Simulation summary

Within GGA-PBEsol, N1 Sn1 Zr2 (R-3m) is found to have a volume of 17.0 Å³/atom.